Computed values

PBE+D3(BJ) run on B2NP [P-4m2] finished: direction-averaged hole mass m_h (harmonic mean) = 0.268 m_0, G_H = 221.1 GPa, E_Hill = 500.1 GPa, C11 = 518.1 GPa, C12 = 29.27 GPa
SevenNet-0 (machine-learned potential) run on PtPdSi [F-43m] finished: compression modulus = 180 GPa
SevenNet-0 (machine-learned potential) run on RuNiGe2 [P4/mmm], -1.5% biaxial strain in the (001) plane finished: lowest Γ-point phonon frequency excluding acoustic modes (imaginary reported as negative) = -54.41 1/cm
WC run on BaPbBr6 (barium lead bromide) [R-3m] finished: lowest Γ-point phonon frequency excluding acoustic modes (imaginary reported as negative) = -43.18 1/cm